DFT results

Ru at the Σ11 (113)[1-10] symmetric tilt grain boundary in bcc Mo, one solute atom per 0.99 nm² by r2SCAN (remark: not checked against measurements) → E_seg^FS (substitutional site in bulk Mo → most stable site on either fracture surface, negative = bound) -1.00 eV